Simulation summary

Q: What does HSE06 on r²SCAN geometries give for an In atom (neighbours O at 2.05, 2.12 and 2.15 Å; nearest metal Zn at 3.04 Å; 3.51 Å from the defect) with the most spin in its sphere at an O vacancy holding one H (charge 0; as H on metal; the missing O was bonded to 1 Ga and 2 Zn; nearest metals Ga at 1.7 Å, Zn at 2.8 Å, Zn at 2.8 Å, In at 3.0 Å and In at 3.6 Å) in amorphous InGaZnO₄ with a low mass density of 4.75 g cm⁻³ (remark: a learned potential made the glass; this form is never the stable one in HSE06)?
A: The atomic s spin population ρ_s in the PAW sphere is 0.247 electrons, the p contribution to the atom's net spin in its projector augmented-wave (PAW) sphere is 0.106 electrons and the on-site d spin population (PAW sphere) is -0.002 electrons.

Q: What does HSE06 hybrid DFT give for a C–Ti defect pair (CO–TiIn) in bixbyite In₂O₃ (#206) (charge +2, spin 1/2, on the In site with 6 O at a mean 2.19 Å, about C1 symmetry, nucleus: O with 1 C at 1.37 Å and 1 Ti at 2.00 Å, 1.37 Å from the atom with the most spin)?
A: The l = 1 component of the spin population in the atom's PAW sphere is 0.141 electrons.

Task: estimate the harmonic transition-state theory on optB88-vdW//rev-vdW-DF2 result for HCHO(a) → CH₂(a) + O(a) on Ir(111) precovered with 1.9 hexafluoroacetylacetonato ligands/nm² (1.61 nm² cell, hfac: hexafluoroacetylacetonate) (remark: the same calculation in rev-vdW-DF2 missed its lab check on clean surfaces' barriers; any barrier to entering the layer is left out).
Answer: common logarithm of the reaction probability per surface collision from the gas phase at 300 °C, layer blocking not included -5.7

Task: estimate the rev-vdW-DF2 result for subsurface interstitial B under the Mo/Si-terminated tetragonal MoSi2(110) surface (1.9 B atoms/nm², most stable site 2.15 to 4.3 Å deep).
Answer: maximum relaxation distance of any host atom 0.31 Å and E_strain(host) 1.73 eV

Q: What does binary-encounter-Bethe (BEB) theory on G0W0 levels//ωB97X-D3(BJ) give for gaseous Ti(OMe)4(SMe2) (name: (dimethyl sulfide)tetramethoxotitanium) (remark: not checked against measurements)?
A: The total cross section for ionization by electron impact at 70 eV is 34.7 Å², the total cross section for ionization by electron impact at 100 eV is 34.1 Å², the total cross section for ionization by electron impact at 200 eV is 27.5 Å², the total cross section for ionization by electron impact at 500 eV is 16.4 Å² and the total cross section for ionization by electron impact at 1000 eV is 9.98 Å².

Task: estimate the DFT (PBEsol) result for the band of the O-H stretch of OH bonded to Hf (one mode per cell) at the reacting site before the step O-H* + AlMe3 → O-AlMe2* + CH4 on hydroxylated (1̄11) surface of monoclinic HfO₂ with 2.3 terminal OH/nm² and 2.3 bridging OH/nm² (in-plane cell area of 1.3 nm²) (remark: not checked against measurements).
Answer: absolute IR intensity A per cell (E-field perpendicular to the surface) 10 km/mol

Task: estimate the r2SCAN meta-GGA result for substitutional Ru_Al at the coincidence boundary between NiAl (110) and bcc Ta (110) (Γ = 1/0.70 atoms/nm², 2:3 interface supercell, twisted by 0°, Ta lattice strained 0.1% and 0.1%) (remark: this method missed its lab check; an idealized interface, with no sites tried inside the Ta; the conductor would break within itself first).
Answer: Rice-Wang change in cleavage work per impurity atom (negative when embrittling), impurity left on the NiAl side of the cleaved interface 1.06 eV and change in work of separation per unit area, solute on the NiAl fracture surface 0.24 J m-2

Q: What does DFT (PBEsol) give for a single Sn adatom on Ag(100) (remark: the same calculation in r2SCAN+rVV10 missed its lab check on metal adatoms)?
A: The energy change on adsorbing an isolated atom on the surface (negative if bound) is -3.713 eV.

Task: estimate the r²SCAN+rVV10//rev-vdW-DF2 result for the reaction Pt(MeCp)(CH3)3* + H* → Pt(MeCp)(CH3)2* + CH4* on Pt(111) (remark: this method puts whole depositions too far uphill; an adsorbate's ring lies on the surface, and has nearly left its metal).
Answer: reaction energy with each species adsorbed separately -2.12 eV

Task: estimate the r²SCAN molecular dynamics result for one impact of a neutral 5 eV O atom on reconstructed adsorbate-free β-Si₃N₄(0001) (incidence angle 0° from the normal, aimed 0.1 Å from the highest Si, line passing an Si (0.6 Å below the top) at 0.10 Å and an N (at the top) at 1.66 Å, 0 K, depths below the host's topmost atom, negative if above) (remark: one trajectory, not a mean).
Answer: projectile d_NN (t = 54.3 fs) 1.65 Å, projectile d_NN (t = 71.3 fs) 1.49 Å, projectile d_NN (t = 102.8 fs) 1.54 Å, projectile d_NN (t = 124.3 fs) 1.63 Å, projectile d_NN (t = 186.3 fs) 1.54 Å and projectile d_NN (t = 228.4 fs) 1.38 Å

Task: estimate the ωB97M-V/C-PCM//B3LYP-D4 result for In(OH)₂(H₂O)–AsH₂ + H₃O⁺(aq) (In–As acid hydrolysis, InAs cluster model) (1 additional explicit water molecule(s), etchant 1 mol/L, hydrolysis pathway) (remark: this method missed its lab check; the metal has fewer neighbors than in many solids, so may react far more easily than its film; the metal may hold too few waters; with so few waters the barrier may be far off; ωB97M-V's barriers on metals are below measured ones).
Answer: Gibbs energy of activation at 25 °C taken as the largest increase from the reactants or any preceding minimum 142.1 kJ/mol and log10 of the pseudo-first-order Eyring rate constant per bond in s⁻¹ at 25 °C and 1 mol/L etchant -12.1

Task: estimate the r2SCAN meta-GGA result for La at a substitutional site (LaAl) in Al (#225).
Answer: atomic magnetic moment of lanthanum 0 μ_B, defect relaxation volume 27.5 Å³ and minimum La-Al distance 3.00 Å

Q: What does r2SCAN meta-GGA give for a B–Be defect pair (B_Ga–Beᵢ) in GaN (charge +2, Cs symmetry, atom: the defect's Be, with 4 N, 1 B and 3 Ga as neighbours)?
A: The highest local vibrational mode (LVM) frequency with only this atom allowed to move is 736 cm⁻¹, the single-atom vibrational frequency along the axis of intermediate stiffness with all other atoms frozen is 662 cm⁻¹ and the lowest principal Einstein frequency of the atom with the rest of the lattice held fixed is 428 cm⁻¹.

Task: estimate the HSE06 hybrid DFT result for interstitial hydrogen in amorphous indium tungsten zinc oxide (In:W:Zn = 3:1:2) (Δμ = 0 relative to ½H₂, E_F = CBM, sample 1 with 155 atoms) (remark: a learned potential made the glass; the activation energy is too high, to judge by measurements on In-Ga-Zn oxides).
Answer: E_form,min + E_mig (long-range), charge +1 0.58 eV

Q: What does optB88-vdW on rev-vdW-DF2 geometries give for an ordered monolayer of the phosphonic acid C4H11O3P (R-PO(OH)2 → RPO3H* + H*, R = butyl, H* on a surface anion) on bare RuO2(110) (5.1 molecules per nm², 2 per cell) (remark: not checked against measurements; r2SCAN+rVV10's magnetism here may be an artefact; noisy by about 0.05 eV)?
A: The Φ_bare is 5.75 eV.

Task: estimate the r²SCAN+rVV10 result for an Al atom (in C4H10AlO3; bonded to O and C, and to 2 O of the surface) of the adsorbed product of the step O-AlEt2* + O3 → O-AlEt(OOOEt)* (earlier: AlEt3 monomer binds at O-H and loses Et as C2H6) on (101) surface of α-cristobalite SiO₂ with a single-silanol density of 4.9 nm⁻² (surface concentration Γ = 0.61 nm⁻²) (remark: the product may have lower forms).
Answer: interatomic distance between bonded Al and O atoms 1.78 Å, interatomic distance between bonded Al and C atoms 1.94 Å, shortest adsorbate–surface Al–O distance 1.73 Å, d_max(Al–O) to the surface 1.96 Å and height relative to the topmost heavy atom of the surface before adsorption 0.9 Å

Task: estimate the optB88-vdW//rev-vdW-DF2 result for CH adsorbed on Si-terminated tetragonal WSi2(112) precovered with 4.8 Cl per nm² (1.24 nm² cell) (remark: the same calculation in rev-vdW-DF2 missed its lab check on clean surfaces; the surface itself rearranges).
Answer: adsorption energy penalty vs. the clean surface (positive = weaker binding) 0.02 eV

Q: What does r²SCAN molecular dynamics give for the recoil ejection of Mo from the surface of clean Mo(100) surface (cell 0.79 nm², 0 K, top Mo atom (the highest in the slab, 9 Mo-Mo bonds to the surface) recoiling with 8.699 eV at 25° from the outward normal, azimuth random and open, single trajectory)?
A: The Mo restoring force (t = 148.22 fs) is 0.89 eV/Å, the Mo restoring force (t = 186.66 fs) is 0.61 eV/Å and the Mo restoring force (t = 235.38 fs) is 0.35 eV/Å.

Q: What does r²SCAN on HSE06 geometries give for Te on Si's site next to Te on Si's site in diamond cubic Si (Fd-3m) (charge +1, spin 1/2, about C3v symmetry) (remark: probably depends on the cell's size)?
A: The combined contribution of all silicon atoms to the net spin magnetisation is 0.96 electrons and the combined contribution of all tellurium atoms to the net spin magnetisation is 0.04 electrons.

Q: What does ωB97X-D3(BJ) give for the gas-phase oxidative addition W(CO)5 + H2S → WH(SH)(CO)5?
A: The net charge on the W atom in reactant 1 by Hirshfeld partitioning is 0.13 e, the bond distance d(S–H) (reactant 2, reacting bond) is 1.34 Å, the Mayer bond order (MBO) of the reactive S–H bond in the second reactant is 0.99 and the q_Hirshfeld(S) in reactant 2 is -0.13 e.

Q: What does HSE06 + transition-state theory with r²SCAN prefactors give for hydrogen interstitial defect in a-In-Hf-O, In/Hf = 5/1 (sample #3, 155 atoms) (remark: a learned potential made the glass; the activation energy is too high, to judge by measurements on In-Ga-Zn oxides)?
A: The common logarithm of the defect's diffusion coefficient in cm² s⁻¹, charge state +1, 100 °C is -16.9, the common logarithm of the defect's diffusion coefficient in cm² s⁻¹, charge state +1, 200 °C is -13.6, the common logarithm of the defect's diffusion coefficient in cm² s⁻¹, charge state +1, 300 °C is -11.5 and the common logarithm of the defect's diffusion coefficient in cm² s⁻¹, charge state +1, 400 °C is -10.0.

Task: estimate the PBEsol on HSE06 geometries result for a Si–vacancy defect pair (SiGa–VP) in GaP (charge +1, spin 1/2, about Cs symmetry, nucleus: Si with 3 P at 2.29 Å, part of the defect and with the most spin) (remark: this charge is never the stable one; the isotropic part lacks core polarization).
Answer: ²⁹Si isotropic hyperfine coupling constant -550 MHz and ²⁹Si dipolar hyperfine coupling T (A∥ = a_iso + 2T) -31.2 MHz

Q: What does r²SCAN+rVV10 give for a single Sb adatom on bare C54-TiSi2(001) (not restricted to non-reactive adsorption) (remark: this method missed its lab check; it reacts with the surface, and a lower structure may well be missing; the thin slab distorts; the surface is metastable, as it has a lower form)?
A: The adsorption energy relative to the isolated gas-phase atom (positive = exothermic) is 4.18 eV.

Task: estimate the r2SCAN meta-GGA result for Al₃Sc (#221) (L1₂, sheared along [110] on (001), normal and other shear stresses relaxed).
Answer: true shear stress at a shear strain of 21% 11.8 GPa

Task: estimate the harmonic transition-state theory on optB88-vdW//rev-vdW-DF2 result for formation of cyclo[CCHCH(O)CHCH]* and H* from cyclo[CH(O)CHCHCHCH]* on the Rh(100) facet (remark: the same calculation in rev-vdW-DF2 missed its lab check on barriers).
Answer: log10 k_fwd (s⁻¹) at 200 °C 4.3, log10 k_fwd (s⁻¹) at 300 °C 5.9, log10 k_fwd (s⁻¹) at 400 °C 7.0 and log10 of the backward rate constant in site⁻¹ s⁻¹ at 300 °C and unit coverages 9.0

Q: What does HSE06 + one-dimensional multiphonon theory give for vanadium replacing Al in rhombohedral perovskite LaAlO₃ (total magnetic moment 2 μB for q = 0 and 3 μB for q = -1) (remark: such values missed their lab check badly, and real capture can be far faster)?
A: The direct non-radiative multiphonon capture cross-section for electrons at 300 K, defect initially in charge state 0 is 9e-17 cm², the direct non-radiative multiphonon capture cross-section for electrons at 150 K, defect initially in charge state 0 is 1.3e-16 cm², the direct non-radiative multiphonon capture cross-section for electrons at 450 K, defect initially in charge state 0 is 7.1e-17 cm², the electron capture coefficient C_n at 300 K by direct multiphonon capture, initial charge state 0 is 1.4e-09 cm³/s and the local Arrhenius activation energy of the electron-capture cross-section σ_n at about 300 K, trap charge 0 before capture is -0.01 eV.

Q: What does LC-ωPBE-D3(BJ)/SMD//B3LYP-D4 give for the aqueous cleavage of the Ge-O bond of Ge(GeH3)(OH)2-OGeH3 (a cluster model of germanium's native oxide) by HF with H3O⁺ (3 extra explicit H2O, [preassociated etchant] = 1 M, associative mechanism) (remark: this method missed its lab check)?
A: The Gibbs free energy change from the separated reactants to the product complex at 25 °C is 0.9 kJ/mol.

Task: estimate the r²SCAN+rVV10 result for one Cd atom on suspended single-layer 1T-SnS₂ with a closest-spaced pair of V_S, one per face (at the energy maximum along the penetration reaction coordinate).
Answer: out-of-plane distance from the centre plane of the sheet 0.21 Å, Q_B(Cd) 0.52 e, site-projected moment of Cd (Hirshfeld scheme) 0.00 μ_B, net spin moment 0.0 μ_B, shortest Cd-S distance 2.51 Å and shortest Cd-Sn distance 2.67 Å

Task: estimate the HSE06 hybrid DFT result for a C–Mg defect pair (CO–MgHf) in HfZrO₄ (#7) (polar orthorhombic phase, Hf and Zr in alternate (001) planes, charge -1, spin 1/2, on the O site with 2 Hf and 1 Zr at a mean 2.11 Å, about C1 symmetry, nucleus: Mg with 6 O at 1.96 to 2.44 Å and 1 C at 2.33 Å, part of the defect, 2.33 Å from the atom with the most spin) (remark: the isotropic part lacks core polarization).
Answer: ²⁵Mg isotropic hyperfine coupling constant 2.53 MHz and axial component b of the ²⁵Mg hyperfine tensor (A_∥ = A_iso + 2b) -0.48 MHz

Q: What does r2SCAN meta-GGA give for heavily fluorine-doped GaN (P63mc, 6.25% of the nitrogen replaced, 2.7×10²¹ dopant atoms/cm³) (periodic array of neutral dopants, undoped r2SCAN lattice, site symmetry m, no SOC) (remark: not checked against measurements; another form is close in energy, and other methods may prefer it)?
A: The dopant-induced VB edge shift (host-core reference) is -0.137 eV, the Bloch spectral weight of the VB edge is 82 % and the fraction of the valence band edge state on fluorine is 0.5 %.

Q: What does HSE06 hybrid DFT give for Fe replacing Mg (FeMg) in MgO (total magnetic moment 4 μB for q = +2 and 5 μB for q = +1) (remark: from an extrapolated curve; such values missed their lab check)?
A: The ΔE_rel at q = +2, initial geometry q = +1 is 1.19 eV and the S_HR in charge state +2, from the geometry of charge state +1 is 18.

Task: estimate the ωB97M-V/C-PCM//B3LYP-D4 with no outer waters result for the reaction [Ru(OH)₄(H₂O)₂] + C₂H₂O₄ ⇌ [RuO(C₂O₄)(H₂O)₃] + 2 H₂O in aqueous solution (ligand, in any protonation state: oxalate) (remark: not checked against measurements, and ωB97M-V/SMD's mean absolute error on binding constants is 9.3 log units).
Answer: log_10 K (25 °C) 13.5